With PBEsol on r²SCAN geometries, we obtain for a W-on-Al substitution (WAl) in Ru2Al3 (I4/mmm, No. 139) (most favorable crystallographically distinct site, rich conditions limited only by the pure elements or spontaneous vacancies, no other intermetallics or compounds included) (remark: not checked against measurements) a W impurity formation energy in the Ru-rich limit, referenced to bulk W of -0.22 eV and a W impurity formation energy in the Al-rich limit, referenced to bulk W of 0.90 eV.
With r²SCAN on r²SCAN+rVV10 geometries, we obtain for one CH4 molecule in amorphous phase of GeSe2 (most stable location in one simulation box, center-to-nearest-atom distance in undisturbed glass: 3.43 Å, shortest contact: H···Se 2.87 Å) (remark: not checked against measurements; a learned potential made the glass) an E(host + dissolved gas) − E(host) − E(free gas) of 0.03 eV.
Calculations on an extra Mo atom in amorphous As2Se3 (charge +2, Fermi level at mid-gap, mean over cells' lowest sites) with DD-PBE0 on r²SCAN geometries (remark: not checked against measurements; a learned potential made the glass; the guest binds to a flaw of the glass in some cells) yield an insertion energy relative to an isolated Mo atom of -5.37 eV.
Calculations on interstitial Ta in VN (P-6m2) with optB86b-vdW on r²SCAN geometries (remark: not checked against measurements; it pushes an atom of V off its site) yield a dissolution energy of Ta, referenced to bulk Ta of 9.49 eV.